First-principles data

DFT-r2SCAN run on LaIrAl2 (Cmcm) finished: interband ε_2 at 3 eV = 13, interband ε_2 at 5 eV = 6.7
DFT-r2SCAN run on Pd8GeBi2 (C2/m) finished: Pd 4d partial density of states at the Fermi level per eV per Pd atom = 0.25, Ge 4s partial density of states at the Fermi level per eV per Ge atom = 0.070, Ge 4p partial density of states at the Fermi level per eV per Ge atom = 0.30, Bi 6s partial density of states at the Fermi level per eV per Bi atom = 0.062, Bi 6p partial density of states at the Fermi level per eV per Bi atom = 0.42
DFT-HSE06 run on Rb4IBr3 (No. 65) finished: theoretical E_g = 5.0 eV
DFT-r2SCAN run on NdIr2B2 (No. 70) finished: main component V_zz of the EFG tensor at B = 1.22 ×10²¹ V/m², asymmetry parameter η of the B EFG tensor = 0.98, B quadrupolar coupling magnitude = 1.20 MHz, maximum boron nuclear quadrupole resonance (NQR) frequency = 0.690 MHz
DFT-r2SCAN run on Sc4PdSnO (Cmcm) finished: reflectance at 450 nm = 44 %, reflectance at 550 nm = 50 %, reflectance at 633 nm = 50 %, reflectance at 650 nm = 49 %
DFT-r2SCAN run on M'-YbTaO4 finished: average Bader charge of Yb = 2.23 e, average Bader charge of Ta = 2.98 e, average Bader charge of O = -1.30 e
DFT-r2SCAN run on HfZrCu2 (No. 123) finished: worst-axis resistivity scaling figure of merit ρ_0 × λ = 20.9 ×10⁻¹⁶ Ω m², degree of transport spin polarisation = -30 %
r2SCAN+rVV10 run on Rb5I4Br (No. 139) finished: splitting of the top two valence bands = 0.00 eV
DFT-r2SCAN run on Zr2Ag (No. 139) finished: heat of formation = -0.1 eV per atom
r2SCAN + spin-orbit coupling run on Ir(SH)S (No. 11) finished: valence-band spin splitting = 0.00 meV, spin-splitting coefficient α_VB = 0.00 eV Å, spin-splitting energy ΔE (CB) = 0.00 meV, linear spin-splitting coefficient of the conduction band = 0.00 eV Å
r2SCAN+rVV10 run on C2H3MnN9O (No. 14) finished: avg. Bader vol. (Mn) = 10.9 Å^3, avg. Bader vol. (C) = 5.0 Å^3, avg. Bader vol. (O) = 18.0 Å^3, avg. Bader vol. (N) = 12.3 Å^3, avg. Bader vol. (H) = 1.9 Å^3
r2SCAN+rVV10 run on NaNpBr5 (No. 15) finished: separation of the two highest valence bands in the VBM spin channel = 0.21 eV